Formula; Space group; System; Functional; Remark; Result
orthorhombic BaLi2Al; Cmcm; -; BEEF-vdW; -; density of states within about 0.2 eV of the Fermi level 0.809 states/eV per atom
orthorhombic chrome carbide; Cmcm; uniaxial [010] strain of +2.4%; DFT (LDA); -; density of states within about 0.2 eV of the Fermi level 0.700 states/eV per atom
tetragonal Mo2Al3; I4/mmm; external pressure of 3 GPa; DFT (PBEsol); -; density of states within about 0.2 eV of the Fermi level 0.535 states/eV per atom
ScTaPt4Ga2; P-6m2; at 3 GPa; HSE12s+SOC; -; density of states within about 0.2 eV of the Fermi level 0.334 states/eV per atom
orthorhombic TbPtC2; Amm2; uniaxial [100] strain of +2%; mBEEF; -; "density of states within about 0.2 eV of the Fermi level 0.830 states/eV per atom; mean Fermi velocity 1.319 10⁵ m/s; spin polarisation near the Fermi level -77.48 %; largest spin moment on one atom 5.610 μB"
monoclinic nickel germanide; C2/m; -; BEEF-vdW; -; density of states within about 0.2 eV of the Fermi level 0.425 states/eV per atom
tetragonal Y4Ir3Au; P4/mmm; -; BLYP; doubtful; density of states within about 0.2 eV of the Fermi level 0.471 states/eV per atom
hexagonal Ti6SiC2; P-6; -; r2SCAN+rVV10; -; density of states within about 0.2 eV of the Fermi level 0.442 states/eV per atom
monoclinic Mn2Ir; C2/m; external pressure of 3 GPa; DFT (PBEsol); -; density of states within about 0.2 eV of the Fermi level 0.985 states/eV per atom
Pt2Ge; P63/mmc; -; hybrid DFT (HSE06); -; density of states within about 0.2 eV of the Fermi level 0.358 states/eV per atom
tetragonal Nb7Mo; P4/mmm; (110)-plane biaxial strain: +1.5%; MS-B86bl; -; density of states within about 0.2 eV of the Fermi level 1.305 states/eV per atom
monoclinic MoIrCo; P21/m; -; HSEsol; -; density of states within about 0.2 eV of the Fermi level 0.474 states/eV per atom